{"formula": "LiNiBeSi", "sg": "#139", "xc": "r2SCAN meta-GGA", "density [g cm⁻³]": 4.21, "energy relative to competing phases [meV atom⁻¹]": 171, "cohesive energy E_c [eV atom⁻¹]": 3.89, "N(E_F) [per eV per atom]": 0.23}
{"formula": "Co5Pd", "sg": "R32", "xc": "r2SCAN meta-GGA", "density [g cm⁻³]": 9.64, "cohesive energy E_c [eV atom⁻¹]": 4.55, "N(E_F) [per eV per atom]": 0.628}
{"formula": "Na2Li3AuSb2", "sg": "#194", "case": "NSP calculation", "xc": "r2SCAN meta-GGA", "density [g cm⁻³]": 4.58, "cohesive energy E_c [eV atom⁻¹]": 2.49}
{"formula": "Zr3N4", "sg": "#11", "xc": "DFT (PBE)", "density [g cm⁻³]": 4.77, "energy relative to competing phases [meV atom⁻¹]": 97, "cohesive energy E_c [eV atom⁻¹]": 7.11, "measured": "Zr3N4 (phase not stated): density = 5.9 g/cm³"}
{"formula": "Ra2PdUO6", "sg": "#87", "xc": "r2SCAN+rVV10", "density [g cm⁻³]": 9.17, "energy relative to competing phases [meV atom⁻¹]": 2, "cohesive energy E_c [eV atom⁻¹]": 5.86}
{"formula": "Ta3W2GeC4", "sg": "#187", "case": "NSP calculation", "xc": "r2SCAN meta-GGA", "density [g cm⁻³]": 14.34, "cohesive energy E_c [eV atom⁻¹]": 7.75, "N(E_F) [per eV per atom]": 0.35}
{"formula": "Ba2VSb2", "sg": "Ibam", "xc": "r2SCAN+rVV10", "density [g cm⁻³]": 5.25, "cohesive energy E_c [eV atom⁻¹]": 3.89, "N(E_F) [per eV per atom]": 0.597}
{"formula": "B2 PdAl", "xc": "r2SCAN meta-GGA", "density [g cm⁻³]": 7.80, "energy relative to competing phases [meV atom⁻¹]": 35, "cohesive energy E_c [eV atom⁻¹]": 4.74, "N(E_F) [per eV per atom]": 0.30, "measured": "density = 7.812 g/cm³ (cubic, phase stable above 1128 K, X-ray)"}
{"formula": "PdWF8", "sg": "#63", "xc": "r2SCAN+U+rVV10", "density [g cm⁻³]": 4.90}
{"formula": "YMgCu", "sg": "#189", "xc": "r2SCAN meta-GGA", "density [g cm⁻³]": 4.59, "energy relative to competing phases [meV atom⁻¹]": 1, "cohesive energy E_c [eV atom⁻¹]": 3.45, "N(E_F) [per eV per atom]": 0.77}
{"formula": "AgAuCl2", "sg": "#12", "xc": "r2SCAN+rVV10", "density [g cm⁻³]": 6.31, "energy relative to competing phases [meV atom⁻¹]": 63, "cohesive energy E_c [eV atom⁻¹]": 2.85}
{"formula": "tetragonal LaOF", "sg": "P4/nmm", "xc": "DFT (PBE)", "density [g cm⁻³]": 5.88, "energy relative to competing phases [meV atom⁻¹]": 85, "cohesive energy E_c [eV atom⁻¹]": 6.60, "measured": "LaOF (phase not stated): density = 6.02 g/cm³"}